First-principles data

formula; case; functional; remark; result
*CH₂C(OH)CHCO → *CH₂C(O)CHCO + *H over Ni(111); -; harmonic transition-state theory on rev-vdW-DF2; this method missed its lab check on barriers; "lg(k_fwd/s⁻¹) at 200 °C 7.0; lg(k_fwd/s⁻¹) at 300 °C 8.0; lg(k_fwd/s⁻¹) at 400 °C 8.7; 300 °C reverse rate constant per site at unit coverages, log10(k/s⁻¹) 4.8; common logarithm of the reaction probability per molecule striking the surface from the gas at 300 °C 0.0"
the reaction cyclo[CH2CH2CH2CHCH]* → cyclo[CH2CH2CHCHCH]* + H* on Al-terminated RuAl(100); -; harmonic transition-state theory on optB88-vdW//rev-vdW-DF2; the same calculation in rev-vdW-DF2 missed its lab check on barriers; "lg(k_fwd/s⁻¹) at 200 °C 4.8; lg(k_fwd/s⁻¹) at 300 °C 6.2; lg(k_fwd/s⁻¹) at 400 °C 7.3; 300 °C reverse rate constant per site at unit coverages, log10(k/s⁻¹) 6.7; common logarithm of the reaction probability per molecule striking the surface from the gas at 300 °C -1.8"
cyclo[C(CH)CHCHCHCH]_ads → cyclo[C(C)CHCHCHCH]_ads + H_ads at the iridium (211) surface; -; harmonic transition-state theory on RPBE//rev-vdW-DF2; -; "lg(k_fwd/s⁻¹) at 200 °C 10.8; lg(k_fwd/s⁻¹) at 300 °C 11.2; lg(k_fwd/s⁻¹) at 400 °C 11.5; 300 °C reverse rate constant per site at unit coverages, log10(k/s⁻¹) 5.8"
surface reaction Al(N(CH₃)₃)(ads) → Al(ads) + N(CH₃)₃(ads) on Al₃Ta(110) with Al termination; -; harmonic transition-state theory on rev-vdW-DF2; this method missed its lab check on barriers; "lg(k_fwd/s⁻¹) at 200 °C 10.9; lg(k_fwd/s⁻¹) at 300 °C 11.3; lg(k_fwd/s⁻¹) at 400 °C 11.5; 300 °C reverse rate constant per site at unit coverages, log10(k/s⁻¹) 7.8"
surface reaction CH₂CC(ads) → CH₂C(ads) + C(ads) on Ru/Si-terminated, CsCl-structured RuSi(110); -; harmonic transition-state theory on optB88-vdW//rev-vdW-DF2; the same calculation in rev-vdW-DF2 missed its lab check on barriers; "lg(k_fwd/s⁻¹) at 200 °C -4.2; lg(k_fwd/s⁻¹) at 300 °C -1.3; lg(k_fwd/s⁻¹) at 400 °C 0.7; 300 °C reverse rate constant per site at unit coverages, log10(k/s⁻¹) 0.5"
Si₂H₆(a) → SiH₃SiH₂(a) + H(a) on Si-terminated C54-TiSi₂(111) with 8.8 atoms/nm² of predeposited Si; surface cell area 1.36 nm²; harmonic transition-state theory on optB88-vdW//rev-vdW-DF2; the same calculation in rev-vdW-DF2 missed its lab check on clean surfaces' barriers; "lg(k_fwd/s⁻¹) at 200 °C 3.1; lg(k_fwd/s⁻¹) at 300 °C 4.6; lg(k_fwd/s⁻¹) at 400 °C 5.7; 300 °C reverse rate constant per site at unit coverages, log10(k/s⁻¹) 0.4; common logarithm of the reaction probability per molecule striking the surface from the gas at 300 °C -6.9"
*CH₃C(C)CH₂ → *CH₃C(C)CH + *H over Ru(101̄1); -; harmonic transition-state theory on optB88-vdW//rev-vdW-DF2; the same calculation in rev-vdW-DF2 missed its lab check on barriers; "lg(k_fwd/s⁻¹) at 200 °C 10.8; lg(k_fwd/s⁻¹) at 300 °C 11.2; lg(k_fwd/s⁻¹) at 400 °C 11.6; 300 °C reverse rate constant per site at unit coverages, log10(k/s⁻¹) 6.5"
*CH₃NCH → *CH₃NC + *H over Mo(321); -; harmonic transition-state theory on optB88-vdW//rev-vdW-DF2; the same calculation in rev-vdW-DF2 missed its lab check on barriers; "lg(k_fwd/s⁻¹) at 200 °C 8.7; lg(k_fwd/s⁻¹) at 300 °C 9.5; lg(k_fwd/s⁻¹) at 400 °C 10.1; 300 °C reverse rate constant per site at unit coverages, log10(k/s⁻¹) 4.4"
formation of MoCl₄* and O* from MoOCl₄* on the Mo/N-terminated β-Mo₂N(001) slab; -; harmonic transition-state theory on RPBE//rev-vdW-DF2; it probably has a faster way to split; "lg(k_fwd/s⁻¹) at 200 °C -3.3; lg(k_fwd/s⁻¹) at 300 °C -0.4; lg(k_fwd/s⁻¹) at 400 °C 1.6; 300 °C reverse rate constant per site at unit coverages, log10(k/s⁻¹) -0.5; common logarithm of the reaction probability per molecule striking the surface from the gas at 300 °C 0.0"
reaction Sc(MeCp)3* → Sc(cyclo[C(CH2)CHCHCHCH])(MeCp)2* + H* on Al/Sc-terminated Al3Sc(111); -; harmonic transition-state theory on rev-vdW-DF2; this method missed its lab check on barriers; "lg(k_fwd/s⁻¹) at 200 °C 2.1; lg(k_fwd/s⁻¹) at 300 °C 4.1; lg(k_fwd/s⁻¹) at 400 °C 5.5; common logarithm of the reaction probability per molecule striking the surface from the gas at 300 °C -1.2"
SiCl₂I_ad → SiCl₂_ad + I_ad on δ-Ni₂Si (100) (Ni-terminated, axes b < a < c); -; harmonic transition-state theory on rev-vdW-DF2; "this method missed its lab check on barriers; a bond is so stretched that an adsorbate may be little more than its pieces"; "lg(k_fwd/s⁻¹) at 200 °C 9.9; lg(k_fwd/s⁻¹) at 300 °C 10.4; lg(k_fwd/s⁻¹) at 400 °C 10.8"
Al(CH₂CHCH₂)(C₂H₅)* → Al(C₂H₅)* + CH₂CHCH₂* on Al/Co-terminated CoAl(110); -; harmonic transition-state theory on r2SCAN+rVV10//rev-vdW-DF2; "the same calculation in rev-vdW-DF2 missed its lab check on barriers; the slab's lower magnetic state isn't used"; "lg(k_fwd/s⁻¹) at 200 °C 11.4; lg(k_fwd/s⁻¹) at 300 °C 11.6; lg(k_fwd/s⁻¹) at 400 °C 11.8; 300 °C reverse rate constant per site at unit coverages, log10(k/s⁻¹) 9.0"
loss of one H atom from adsorbed CH₃CC to the surface, forming CH₂CC* and H*, on Si-terminated TaSi₂(101̄2); -; harmonic transition-state theory on rev-vdW-DF2; this method missed its lab check on barriers; "lg(k_fwd/s⁻¹) at 200 °C 0.1; lg(k_fwd/s⁻¹) at 300 °C 2.3; lg(k_fwd/s⁻¹) at 400 °C 3.9; 300 °C reverse rate constant per site at unit coverages, log10(k/s⁻¹) 5.8"
HCl* + O* → OH* + Cl* on Cu(111); -; harmonic transition-state theory on RPBE//rev-vdW-DF2; -; "log₁₀(k_1/s⁻¹), forward step, per site with θ = 1 for each adsorbed reactant, T = 200 °C 10.9; log₁₀(k_1/s⁻¹), forward step, per site with θ = 1 for each adsorbed reactant, T = 300 °C 11.1; log₁₀(k_1/s⁻¹), forward step, per site with θ = 1 for each adsorbed reactant, T = 400 °C 11.3; 300 °C reverse rate constant per site at unit coverages, log10(k/s⁻¹) 1.9"
*RhH(CO)₃ → *Rh(CO)₃ + *H over Rh(111); -; harmonic transition-state theory on rev-vdW-DF2; this method missed its lab check on barriers; "lg(k_fwd/s⁻¹) at 200 °C 11.6; lg(k_fwd/s⁻¹) at 300 °C 11.8; lg(k_fwd/s⁻¹) at 400 °C 12.0; 300 °C reverse rate constant per site at unit coverages, log10(k/s⁻¹) 9.1"
the reaction CH3CCH2* → CH3CCH* + H* on Al-terminated γ-TiAl(110); -; harmonic transition-state theory on r2SCAN+rVV10//rev-vdW-DF2; "the same calculation in rev-vdW-DF2 missed its lab check on barriers; the slab's lower magnetic state isn't used"; "lg(k_fwd/s⁻¹) at 200 °C 11.1; lg(k_fwd/s⁻¹) at 300 °C 11.5; lg(k_fwd/s⁻¹) at 400 °C 11.8; 300 °C reverse rate constant per site at unit coverages, log10(k/s⁻¹) 3.3"
SiH₄_ads + Cl_ads → SiH₃_ads + HCl_ads over MnP-type RhSi(011) with Si termination (cell axes b < a < c); -; harmonic transition-state theory on rev-vdW-DF2; this method missed its lab check on barriers; "log₁₀(k_1/s⁻¹), forward step, per site with θ = 1 for each adsorbed reactant, T = 200 °C -1.7; log₁₀(k_1/s⁻¹), forward step, per site with θ = 1 for each adsorbed reactant, T = 300 °C 1.0; log₁₀(k_1/s⁻¹), forward step, per site with θ = 1 for each adsorbed reactant, T = 400 °C 2.9; 300 °C reverse rate constant per site at unit coverages, log10(k/s⁻¹) 3.0"
elementary step MoF₆* + SiI₃* → MoF₅* + SiFI₃* on Si-terminated tetragonal MoSi₂(112); -; harmonic transition-state theory on RPBE//rev-vdW-DF2; "only an estimate, as no saddle converged; further bonds break past the saddle"; "log₁₀(k_1/s⁻¹), forward step, per site with θ = 1 for each adsorbed reactant, T = 200 °C -2.3; log₁₀(k_1/s⁻¹), forward step, per site with θ = 1 for each adsorbed reactant, T = 300 °C 0.3; log₁₀(k_1/s⁻¹), forward step, per site with θ = 1 for each adsorbed reactant, T = 400 °C 2.1"
the reaction N2* → 2 N* on Co/Si-terminated CoSi(100); -; harmonic transition-state theory on r2SCAN+rVV10//rev-vdW-DF2; "the same calculation in rev-vdW-DF2 missed its lab check on barriers; the slab's lower magnetic state isn't used"; "lg(k_fwd/s⁻¹) at 200 °C -15.9; lg(k_fwd/s⁻¹) at 300 °C -11.1; lg(k_fwd/s⁻¹) at 400 °C -7.7; common logarithm of the reaction probability per molecule striking the surface from the gas at 300 °C -17.3"
bond scission in CH₃O* yielding HCHO* + H* on Si-terminated HfSi(210) (axes chosen so that b < c < a); -; harmonic transition-state theory on RPBE//rev-vdW-DF2; -; "lg(k_fwd/s⁻¹) at 200 °C -6.1; lg(k_fwd/s⁻¹) at 300 °C -3.0; lg(k_fwd/s⁻¹) at 400 °C -0.8; 300 °C reverse rate constant per site at unit coverages, log10(k/s⁻¹) 5.6"
Hf(HCl)(NH₂)Cl₃* formation from Hf(NH₃)Cl₄* on Hf/N-terminated HfN(100); -; harmonic transition-state theory on r2SCAN+rVV10//rev-vdW-DF2; "the same calculation in rev-vdW-DF2 missed its lab check on barriers; the program warned about an electronic state"; "lg(k_fwd/s⁻¹) at 200 °C -4.5; lg(k_fwd/s⁻¹) at 300 °C -1.6; lg(k_fwd/s⁻¹) at 400 °C 0.5; log10(k_−1/s⁻¹), reverse step, T = 300 °C 11.4"
the reaction cyclo[CCHCHCHCH]* → CHCHCHCHC* on Ni/Si-terminated NiSi(010) (axes b < a < c); -; harmonic transition-state theory on r2SCAN+rVV10//rev-vdW-DF2; the same calculation in rev-vdW-DF2 missed its lab check on barriers; "lg(k_fwd/s⁻¹) at 200 °C -2.6; lg(k_fwd/s⁻¹) at 300 °C 0.0; lg(k_fwd/s⁻¹) at 400 °C 1.8"
CCH₂CH₂CH(O)CHC* + O* → CCHCH₂CH(O)CHC* + OH* on W(110); -; harmonic transition-state theory on optB88-vdW//rev-vdW-DF2; the same calculation in rev-vdW-DF2 missed its lab check on barriers; "log₁₀(k_1/s⁻¹), forward step, per site with θ = 1 for each adsorbed reactant, T = 200 °C -2.0; log₁₀(k_1/s⁻¹), forward step, per site with θ = 1 for each adsorbed reactant, T = 300 °C 0.7; log₁₀(k_1/s⁻¹), forward step, per site with θ = 1 for each adsorbed reactant, T = 400 °C 2.5; 300 °C reverse rate constant per site at unit coverages, log10(k/s⁻¹) 9.3"
reaction Ni(tmeda)Cl2* → Ni(CH3N(CH3)CH2CHN(CH3)CH3)Cl2* + H* on Al/Ni-terminated NiAl(110) precovered with 6.1 Cl per nm²; 1.64 nm² cell, tmeda: tetramethylethylenediamine; harmonic transition-state theory on rev-vdW-DF2; "this method missed its lab check on clean surfaces' barriers; the layer rearranges into a higher form than its reference, and a lower one may exist; the search may have missed a lower arrangement of the layer; may be too fast, as any rise to the separated fragments isn't counted"; "lg(k_fwd/s⁻¹) at 200 °C -9.0; lg(k_fwd/s⁻¹) at 300 °C -5.2; lg(k_fwd/s⁻¹) at 400 °C -2.4; log10 of the reactive sticking coefficient at 300 °C, neglecting site blocking by the layer -7.2"
loss of one O atom from adsorbed MoO₂I to the surface, forming MoOI* and O*, on Si-terminated Mo₃Si(110); -; harmonic transition-state theory on RPBE//rev-vdW-DF2; -; "lg(k_fwd/s⁻¹) at 200 °C 3.1; lg(k_fwd/s⁻¹) at 300 °C 4.8; lg(k_fwd/s⁻¹) at 400 °C 6.0; 300 °C reverse rate constant per site at unit coverages, log10(k/s⁻¹) 7.2"
loss of one H atom from adsorbed RhH(PF₃)₂ to the Al/Rh-terminated RhAl(110) surface, leaving Rh(PF₃)₂* and H*; -; harmonic transition-state theory on rev-vdW-DF2; this method missed its lab check on barriers; "lg(k_fwd/s⁻¹) at 200 °C 12.8; lg(k_fwd/s⁻¹) at 300 °C 12.8; lg(k_fwd/s⁻¹) at 400 °C 12.9; 300 °C reverse rate constant per site at unit coverages, log10(k/s⁻¹) 10.5"
the reaction Al(N(CH3)2)(Cp)* → Al(Cp)* + N(CH3)2* on Al-terminated θ-CuAl2(001); -; harmonic transition-state theory on optB88-vdW//rev-vdW-DF2; the same calculation in rev-vdW-DF2 missed its lab check on barriers; "lg(k_fwd/s⁻¹) at 200 °C 3.5; lg(k_fwd/s⁻¹) at 300 °C 5.3; lg(k_fwd/s⁻¹) at 400 °C 6.5; 300 °C reverse rate constant per site at unit coverages, log10(k/s⁻¹) 10.1"
the reaction Al(CH3CH(CH2)CH3)3F* → Al(CH3CH(CH2)CH3)3* + F* on Al-terminated Al3Ti(110); -; harmonic transition-state theory on rev-vdW-DF2; "this method missed its lab check on barriers; only an estimate, as no saddle converged"; "lg(k_fwd/s⁻¹) at 200 °C 4.9; lg(k_fwd/s⁻¹) at 300 °C 6.4; lg(k_fwd/s⁻¹) at 400 °C 7.5; 300 °C reverse rate constant per site at unit coverages, log10(k/s⁻¹) 11.3"
Ta(NH₂)F₂* → TaF₂* + NH₂* on the N-terminated ε-TaN(101̄1) surface; -; harmonic transition-state theory on optB88-vdW//rev-vdW-DF2; the same calculation in rev-vdW-DF2 missed its lab check on barriers; "lg(k_fwd/s⁻¹) at 200 °C 7.0; lg(k_fwd/s⁻¹) at 300 °C 8.0; lg(k_fwd/s⁻¹) at 400 °C 8.7; 300 °C reverse rate constant per site at unit coverages, log10(k/s⁻¹) 5.5"
*N₂O → *NO + *N over Co(0001); -; harmonic transition-state theory on RPBE//rev-vdW-DF2; the reactant is unbound in this method, so this means little; "lg(k_fwd/s⁻¹) at 200 °C 8.7; lg(k_fwd/s⁻¹) at 300 °C 9.4; lg(k_fwd/s⁻¹) at 400 °C 9.9"